DFT results

α-cristobalite SiO2(101) slab bearing 4.9 single silanols (≡Si-OH) per square nanometer of surface, band of the Si-O stretch of OH bonded to Hf and Si (one mode per cell) at the reacting site after the step O-H* + HfBr4 → O-HfBr3* + HBr, A_cell = 1.6 nm²; r²SCAN+rVV10 (remark: the product may have lower forms); avg. bond length (stretching bonds): 1.677 Å; longitudinal interatomic force constant (Cartesian IFC) of the bond: 18.4 eV/Å²